First-principles data

formula & system & functional & remark & quadrupole coupling C_Q of ¹⁷O [MHz] \\
\hline
glassy InGaZnO$_{4}$ & O atom (bonded to 2 In and 1 Ga; 2.71 Å from the defect) at an O vacancy holding one H (charge +1; as H on metal; the missing O was bonded to 3 In and 1 Zn; nearest metals In at 2.1 Å, In at 2.3 Å, In at 2.4 Å, Zn at 2.4 Å and Zn at 3.0 Å) & HSE06 on r2SCAN geometries & such values missed their lab check; a learned potential made the glass & 3.15 \\
amorphous mixed oxide of indium, gallium and zinc in the atomic proportions 1:1:2 & O atom (bonded to 2 In and 1 Ga; 3.29 Å from the defect) at an O vacancy (charge +2; the missing O was bonded to 1 In, 1 Ga and 2 Zn; nearest metals Zn at 2.4 Å, Zn at 2.4 Å, Ga at 2.6 Å, Zn at 3.3 Å and Ga at 3.4 Å) & LAK on r2SCAN geometries & such values missed their lab check; a learned potential made the glass; includes a lasting rearrangement of the glass; the sign means little, as η is near 1 & 3.71 \\